DFT results

formula  space group  case  method  remark  result
RbPbI2Br  Pmmm  started as P21/m  PET-OMat-S (machine-learned potential)  -  average volume per atom 46.5 Å³/atom
HfZrSiPd  Pm  in the HfZrSiGe lattice  r²SCAN  -  average nearest-neighbor distance 2.609 Å; average Pd-site bond length (9 nearest neighbors) 2.788 Å
Ga₂InP₃  C222  -  PBEsol  without LO-TO splitting  maximum zone-center phonon frequency (no LO-TO splitting) 368 1/cm
Pt3Pd5Ge8  Pm  -  MACE-MPA-0 (machine-learned potential)  -  isotropic shear modulus μ (Hill approximation) 41.92 GPa; E_VRH 113.0 GPa; ν_VRH 0.347; polycrystalline longitudinal sound velocity 4.110 km s⁻¹; isotropic aggregate VS 1.988 km s⁻¹; Debye temperature (elastic) 260.7 K